β-Si3N4, palladium substitutional on silicon (Pd_Si), charge +1, spin 1/2, about Cs symmetry, nucleus: N with 2 Si at 1.72 to 1.74 Å and 1 Pd at 1.96 Å, 1.96 Å from the atom with the most spin, mean of 2 alike / HSE06 hybrid DFT / Np↑ − Np↓ in the atom's PAW sphere: 0.118 electrons
non-crystalline InGaZnO4, reaction Zn-O + H2S → Zn-SH + H-O of one molecule with one Zn-O bond, at one 2 Å bond picked for a low transition state, with the attacked Zn bonded to 4 O, and the leaving O to 1 Ga, 2 Zn and 1 In at angles of 111°, 120° and 122° to the bond / PBE0-D3(BJ) on r²SCAN+rVV10 geometries (remark: a learned potential made the glass; the molecule falls apart with next to no barrier) / theoretical supercell band gap at Γ in the product state: 2.99 eV